uncovered (0001) face of ruthenium, C atom (bonded to 3 H and C) of intact adsorbed acetic acid, surface coverage 0.99 nm⁻²
functional: r2SCAN ΔSCF on r2SCAN+rVV10 geometries
remark: not checked against measurements; the hole is probably overscreened in this small cell; a charge-transfer final state, so the main line may lie higher
core-level C 1s binding-energy shift (relative to C bonded to 3 H and C in gaseous AcOH, after adding the adsorbate-free surface's work function): -0.61 eV
final-state (screening) part of the C 1s shift (relative to C bonded to 3 H and C in gaseous AcOH, after adding the adsorbate-free surface's work function): -1.77 eV